{"compound": "Cu(111) (clean surface)", "system": "reaction C5H7O2* + H2O → Hacac + OH* at a full inhibitor layer of acetylacetone (enol) (bound by Hacac → C5H7O2* + ½ H2; 2.7 per nm²), 1.48 nm² cell, gas at 10 Pa", "method": "transition-state theory on r²SCAN+rVV10", "remark": "this method missed its lab check on layers' densities and losses; an upper limit; from a constrained structure, not a true saddle; includes a rearrangement of the surface; with estimated vibrations", "Arrhenius activation energy of the surface reaction starting from the adsorbed state at 250 °C [eV]": 0.70, "log10 of the frequency factor for reaction of the adsorbed molecule in s⁻¹ at 250 °C": 15.7, "log10(k/s⁻¹) from the adsorbed state at 250 °C": 9.0}
{"compound": "a-TiO2 (4.1 OH/nm²)", "system": "reaction O-H* + Ru(EtCp)2 → O-Ru(EtCp)* + EtCpH (Ru(EtCp)2 = bis(ethylcyclopentadienyl)ruthenium) at a full inhibitor layer of aniline (bound by aniline + OH* → C6H6N* + H2O; 2.7 per nm²), less one molecule per cell,, 1.46 nm² cell, gas at 10 Pa", "method": "transition-state theory on HSE06-D3(BJ)//r²SCAN+rVV10", "remark": "not checked against measurements; an unconfirmed saddle; one patch of a glass that a learned potential made; with estimated vibrations", "Arrhenius activation energy of the surface reaction starting from the adsorbed state at 250 °C [eV]": 2.21, "log10(k/s⁻¹) from the adsorbed state at 250 °C": -7.2, "base-10 logarithm of the reverse rate coefficient in s⁻¹ at 250 °C": 1.5, "base-10 logarithm of the reactive sticking coefficient, 250 °C": -14.2}
{"compound": "Ru(0001) (clean surface)", "system": "reaction [C6H5N]H* + Hf(OtBu)4 → [C6H5N]Hf(OtBu)3* + tBuOH (Hf(OtBu)4 = tetrakis(tert-butoxo)hafnium) at a full inhibitor layer of aniline (bound by aniline → C6H6N* + ½ H2; 1.9 per nm²), 1.57 nm² cell, gas at 10 Pa", "method": "transition-state theory on rev-vdW-DF2//r²SCAN+rVV10", "remark": "not checked against measurements; with estimated vibrations", "Arrhenius activation energy of the surface reaction starting from the adsorbed state at 250 °C [eV]": 0.63, "log10(k/s⁻¹) from the adsorbed state at 250 °C": 7.0, "base-10 logarithm of the reverse rate coefficient in s⁻¹ at 250 °C": 8.3, "k_B T² d ln k_des/dT for the gaseous product at 250 °C [eV]": 0.73, "log10 of the rate coefficient for desorption of the gaseous product in s⁻¹ at 250 °C": 7.4, "base-10 logarithm of the reactive sticking coefficient, 250 °C": -6.4}
{"compound": "a-SiO2 (4.1 OH/nm²)", "system": "reaction [C2H2N3]* + Ru(tmm)(CO)3 → [C2H2N3]Ru(tmm)(CO)2* + CO (Ru(tmm)(CO)3 = tricarbonyl(trimethylenemethane)ruthenium) at a full inhibitor layer of 1,2,4-triazole (bound by triazole + OH* → C2H2N3* + H2O; 3.4 per nm²), less one molecule per cell,, 1.45 nm² cell, gas at 10 Pa", "method": "transition-state theory on ωB97M-V//r²SCAN+rVV10", "remark": "not checked against measurements; from a constrained structure, not a true saddle; one patch of a glass that a learned potential made; the slab has a lower form; with estimated vibrations", "Arrhenius activation energy of the surface reaction starting from the adsorbed state at 250 °C [eV]": 2.02, "log10(k/s⁻¹) from the adsorbed state at 250 °C": -6.7, "base-10 logarithm of the reverse rate coefficient in s⁻¹ at 250 °C": 1.2, "base-10 logarithm of the reactive sticking coefficient, 250 °C": -18.6}
{"compound": "TiN(111) capped by 1 ML O in the next-layer N positions, with one in three O bearing H", "system": "reaction OH* + aniline → NHPh* + H2O, 0.93 nm² cell, gas at 10 Pa", "method": "transition-state theory on optB88-vdW//r²SCAN+rVV10", "remark": "r2SCAN+rVV10 missed its lab check on sticking probabilities", "Arrhenius activation energy of the surface reaction starting from the adsorbed state at 250 °C [eV]": 3.39, "log10(k/s⁻¹) from the adsorbed state at 250 °C": -20.4, "base-10 logarithm of the reverse rate coefficient in s⁻¹ at 250 °C": -6.2, "base-10 logarithm of the reactive sticking coefficient, 250 °C": -28.7}
{"compound": "a-HfO2 (6.7 OH/nm²)", "system": "reaction [C4H9O3P]H* + HfI4 → [C4H9O3P]HfI3* + HI at a full inhibitor layer of butylphosphonic acid (bound by BuPO3H2 + OH* → PC4H10O3* + H2O; 3.3 per nm²), less one molecule per cell,, 1.19 nm² cell, gas at 10 Pa", "method": "transition-state theory on ωB97M-V//r²SCAN+rVV10", "remark": "not checked against measurements; one patch of a glass that a learned potential made; with estimated vibrations", "Arrhenius activation energy of the surface reaction starting from the adsorbed state at 250 °C [eV]": 0.97, "log10(k/s⁻¹) from the adsorbed state at 250 °C": 3.7, "base-10 logarithm of the reverse rate coefficient in s⁻¹ at 250 °C": -0.1, "k_B T² d ln k_des/dT for the gaseous product at 250 °C [eV]": 0.57, "log10 of the rate coefficient for desorption of the gaseous product in s⁻¹ at 250 °C": 9.2, "base-10 logarithm of the reactive sticking coefficient, 250 °C": 0.0}
{"compound": "amorphous Si3N4 with surface densities of 4.3 NH2 and 4.3 NH per nm²", "system": "reaction N-H* + TiCl4 → N-TiCl3* + HCl at a full inhibitor layer of acetylacetone (enol) (bound by Hacac + NH2* → C5H7O2* + NH3; 3.4 per nm²), less one molecule per cell,, 1.16 nm² cell, gas at 10 Pa", "method": "transition-state theory on optB88-vdW//r²SCAN+rVV10", "remark": "not checked against measurements; its edge-sharing tetrahedra may be unusually reactive; one patch of a glass that a learned potential made; the slab has a lower form; with estimated vibrations", "Arrhenius activation energy of the surface reaction starting from the adsorbed state at 250 °C [eV]": 2.05, "log10(k/s⁻¹) from the adsorbed state at 250 °C": -6.7, "base-10 logarithm of the reverse rate coefficient in s⁻¹ at 250 °C": 11.4, "base-10 logarithm of the reactive sticking coefficient, 250 °C": -14.3}
{"compound": "bare Mo(110)", "system": "reaction MoCl5 → MoCl4* + Cl* at a full inhibitor layer of diethyl disulfide (bound by Et2S2 → 2 C2H5S*; 2.6 per nm²), less one molecule per cell,, 1.54 nm² cell, gas at 10 Pa", "method": "transition-state theory on optB88-vdW//r²SCAN+rVV10", "remark": "not checked against measurements; an unconfirmed saddle; the inhibitors move aside, over an unknown barrier; with estimated vibrations", "Arrhenius activation energy of the surface reaction starting from the adsorbed state at 400 °C [eV]": 0.07, "log10(k/s⁻¹) from the adsorbed state at 400 °C": 12.7, "base-10 logarithm of the reverse rate coefficient in s⁻¹ at 400 °C": 11.6, "log10(forward TOF / s⁻¹) at 400 °C, without the back reaction": 4.1}
{"compound": "bare W(110)", "system": "reaction Ru(tmm)(CO)3 → C7H5O3Ru* + H* (by C-H scission; Ru(tmm)(CO)3 = tricarbonyl(trimethylenemethane)ruthenium) at a full inhibitor layer of trimethoxy(propyl)silane (bound by Si(nPr)(OMe)3 → SiC5H13O2* + CH2O* + ½ H2; 2.0 per nm²), less one molecule per cell,, 1.48 nm² cell, gas at 10 Pa", "method": "transition-state theory on rev-vdW-DF2//r²SCAN+rVV10", "remark": "not checked against measurements; the reference layer relaxed to a lower form; with estimated vibrations", "Arrhenius activation energy of the surface reaction starting from the adsorbed state at 250 °C [eV]": 0.15, "log10(k/s⁻¹) from the adsorbed state at 250 °C": 11.6, "base-10 logarithm of the reverse rate coefficient in s⁻¹ at 250 °C": 5.7, "base-10 logarithm of the reactive sticking coefficient, 250 °C": 0.0}
{"compound": "hydroxylated monoclinic ZrO2(-111), with 4.5 bridging OH per nm², carrying the product of O-H* + Ru(tmm)(CO)3 → O-Ru(CO)3(tmm·H)*", "system": "reaction Ru(CO)3(tmm·H)* + H2 → Ru(CO)2(tmm·H)(H2)* + CO, 1.33 nm² cell, gas at 10 Pa", "method": "transition-state theory on HSE06-D3(BJ)//r²SCAN+rVV10", "remark": "not checked against measurements; a lower path may exist; the ligand could probably leave far faster unaided", "Arrhenius activation energy of the surface reaction starting from the adsorbed state at 250 °C [eV]": 0.97, "log10(k/s⁻¹) from the adsorbed state at 250 °C": 4.8, "base-10 logarithm of the reverse rate coefficient in s⁻¹ at 250 °C": 11.6, "base-10 logarithm of the reactive sticking coefficient, 250 °C": -8.7}
{"compound": "amorphous Ta2O5 with 4.7 OH per nm², carrying the product of O-H* + MoF6 → O-MoF5* + HF", "system": "reaction MoF5* + H2 → MoHF4* + HF, 1.27 nm² cell, gas at 10 Pa", "method": "transition-state theory on HSE06-D3(BJ)//r²SCAN+rVV10", "remark": "not checked against measurements; a lower path may exist; one patch of a glass that a learned potential made; the precursor's own reaction is doubtful; the slab has a lower form", "Arrhenius activation energy of the surface reaction starting from the adsorbed state at 250 °C [eV]": 1.44, "log10(k/s⁻¹) from the adsorbed state at 250 °C": -4.0, "base-10 logarithm of the reverse rate coefficient in s⁻¹ at 250 °C": 8.4, "base-10 logarithm of the reactive sticking coefficient, 250 °C": -16.7}
{"compound": "Cl-passivated Si(100)-2×1 with each dimer atom bonded to one Cl", "system": "reaction Cl* + GeH4 → H* + GeH3Cl, 1.18 nm² cell, gas at 10 Pa", "method": "transition-state theory on r²SCAN+rVV10", "remark": "this method missed its lab check on sticking probabilities", "Arrhenius activation energy of the surface reaction starting from the adsorbed state at 250 °C [eV]": 1.64, "log10 of the frequency factor for reaction of the adsorbed molecule in s⁻¹ at 250 °C": 10.9, "log10(k/s⁻¹) from the adsorbed state at 250 °C": -4.8, "base-10 logarithm of the reverse rate coefficient in s⁻¹ at 250 °C": 1.1, "base-10 logarithm of the reactive sticking coefficient, 250 °C": -17.8}
{"compound": "amorphous Al2O3 with 7.2 OH per nm², carrying the product of O-H* + RuO4 → O-RuO3(OH)*", "system": "reaction RuO3(OH)* + H2 → (RuO3(OH)·H2)* (with its H-H bond parted), 1.11 nm² cell, gas at 10 Pa", "method": "transition-state theory on r²SCAN+rVV10", "remark": "not checked against measurements; one patch of a glass that a learned potential made; the slab has a lower form", "Arrhenius activation energy of the surface reaction starting from the adsorbed state at 250 °C [eV]": 0.13, "log10 of the frequency factor for reaction of the adsorbed molecule in s⁻¹ at 250 °C": 11.1, "log10(k/s⁻¹) from the adsorbed state at 250 °C": 9.8, "base-10 logarithm of the reverse rate coefficient in s⁻¹ at 250 °C": -19.7, "base-10 logarithm of the reactive sticking coefficient, 250 °C": -3.0}